{"compound": "RuNiCu₅Al", "space_group": "No. 25", "system": "at 4 GPa", "method": "PBEsol", "volume [A^3/atom]": 11.6}
{"compound": "C₁₂H₄N₄S₃", "space_group": "No. 33", "method": "LDA", "calculated minimum direct band gap [eV]": 1.311}
{"compound": "LaCo₂As₂", "space_group": "No. 139", "method": "HSE06", "DOS within ~0.2 eV of EF [states/eV per atom]": 0.299, "DOS spin polarization near EF [%]": -23.14, "largest local magnetic moment (spin contribution) [μ_B]": 1.319}
{"compound": "Pb5SnSe3S3", "space_group": "P4/mmm", "method": "PBEsol", "formation energy per atom [eV per atom]": -0.52}